Calculated properties

Formula	Space group	System	Functional	Result
B4 Pr1	P4/mbm	-	r2SCAN with the coupling to phonons	γ (r2SCAN) 1.29 mJ/(mol K²)
Ba1 Pd2 Ra7 Te2	P3m1	spin-paired calculation	r2SCAN+rVV10	heat of formation -0.81 eV atom⁻¹